Simulation summary

Q: What does HSE06 give for Na2GeTeO6 in R3, #146?
A: The E_form is -1.55 eV/atom.

Q: What does r²SCAN give for CsMoO3F in Cm, #8?
A: The E_form is -2.44 eV/atom.

Q: What does r2SCAN+rVV10 give for ZrBr2 in Pmn21, #31?
A: The E_form is -1.50 eV/atom.
In the lab, ZrBr2 (phase not stated) shows a formation enthalpy of -96.7 kcal/mol (298 K).

Q: What does r²SCAN give for LiScAs2O7 in C2, #5?
A: The E_form is -2.13 eV/atom.

Task: estimate the r²SCAN result for Pb2MgMoO6 in R3, #146.
Answer: E_form -1.98 eV/atom

Q: What does r2SCAN+rVV10 give for Th3Bi2Te in P4/mmm, #123?
A: The E_form is -0.89 eV/atom.

Task: estimate the HSE06 result for RbIO3 in R3m, #160.
Answer: E_form -0.86 eV/atom

Q: What does r²SCAN give for LaIrGe in I41md?
A: The E_form is -0.94 eV/atom.

Task: estimate the r²SCAN result for η-Ta2N3.
Answer: E_form -1.24 eV/atom

Q: What does r²SCAN give for BiInTeSe2 in R3m?
A: The E_form is -0.44 eV/atom.

Task: estimate the PBEsol result for La2Ni2I in P63/mmc.
Answer: E_form -0.72 eV/atom

Task: estimate the r2SCAN+rVV10 result for NaGaCl4 in I-4, #82.
Answer: E_form -1.65 eV/atom

Task: estimate the PBEsol result for Hf2NiP in Amm2.
Answer: E_form -1.03 eV/atom

Task: estimate the r²SCAN result for SrCdSn in P-62m, #189.
Answer: E_form -0.60 eV/atom

Task: estimate the r²SCAN result for LaPtCd in P-62m, #189.
Answer: E_form -0.95 eV/atom

Task: estimate the r2SCAN+rVV10 result for SnNb2O6 in R3m, #160.
Answer: E_form -2.54 eV/atom

Task: estimate the r²SCAN result for IrAsTe in Pmn21, #31.
Answer: E_form -0.48 eV/atom

Task: estimate the r²SCAN result for BaHoFe2O5 in P4/mmm.
Answer: E_form -2.57 eV/atom

Q: What does r²SCAN give for BiScWO6 in P3, #143?
A: The E_form is -2.49 eV/atom.

Q: What does r²SCAN give for Ca2YOF5 in Imm2, #44?
A: The E_form is -4.19 eV/atom.

Q: What does r2SCAN+rVV10 give for InNbO4 in P2/c?
A: The E_form is -2.56 eV/atom.

Q: What does r²SCAN give for Zr3ReIn2 in P4/mmm, #123?
A: The E_form is -0.37 eV/atom.

Task: estimate the r²SCAN result for NaDyPb2 in P4/mmm, #123.
Answer: E_form -0.46 eV/atom

Task: estimate the rev-vdW-DF2 result for Cs4HgTeF4 in P3m1, #156.
Answer: E_form -2.18 eV/atom